Computed values

[WC] AlAs (space group Cmcm) (remark: doubtful: it includes the strain energy of another functional's geometry): formation energy from the elements = -0.2 eV atom⁻¹ [lab value: AlAs (F-43m): formation enthalpy = -27.8 kcal/mol (298 K)]
[PBEsol] lithium niobium osmium oxide (Li₂NbOsO₆) (space group R-3, #148): formation energy from the elements = -2.0 eV atom⁻¹
[PET-MAD-S 1.6 (machine-learned potential)] lutetium scandium fluoride (LuSc₂F₉) (space group Cmmm, #65): formation energy from the elements = -4.3 eV atom⁻¹
[r2SCAN] zirconium hafnium indium carbide (ZrHfInC) (space group P-6m2, #187): formation energy from the elements = -0.9 eV atom⁻¹